Simulation summary

| Crystal | Symmetry | Theory | Magnetic moment [μB per atom] |
|---|---|---|---|
| LiAlSe2 | Pna21 | PBE | 0.00 |
| thallium tetracyanoborate | No. 88 | r2SCAN | 0.00 |
| NiNa4OF4 | No. 129 | r2SCAN | 0.00 |
| CrPbO3 | No. 227 | r2SCAN | 0.33 |
| PdCsPS4 | No. 140 | PBE | 0.00 |
| CdNaCsTe2 | No. 67 | HSEsol | 0.00 |
| SiH2IF | Cmc21 | r²SCAN+D4 | 0.00 |
| GaInZn3O6 | No. 160 | r2SCAN | 0.00 |
| Ba2Cd | P4/mmm | r²SCAN+rVV10 | 0.00 |
| BiMnLi | No. 129 | PBE | 0.00 |
| Cs2KOsO6 | Fmm2 | r2SCAN | 0.00 |
| CoVAs | No. 62 | r2SCAN | 0.00 |